DFT results

tantalum tin sulfide TaSnS4 (P2_1/m), Sb substitutional on Ta (Sb_Ta), 1 of 4 replaced; HSE06+D3(BJ); electronic DOS in a window of about ±0.4 eV centered on the Fermi energy 0.129 states/eV per atom
intermetallic Pt12Pd3Ga (P4/mmm); optB88-vdW; electronic DOS in a window of about ±0.4 eV centered on the Fermi energy 1.264 states/eV per atom